1. β-silicon nitride (P6_3/m), Mg_Si–H_i center, Q = 0, S = 1/2, point group ~Cs: r2SCAN on HSE06 geometries net spin magnetization summed over all H sites 0.00 electrons, net spin magnetization summed over all Mg sites 0.00 electrons, net spin magnetization summed over all N sites 1.00 electrons, net spin magnetization summed over all Si sites 0.00 electrons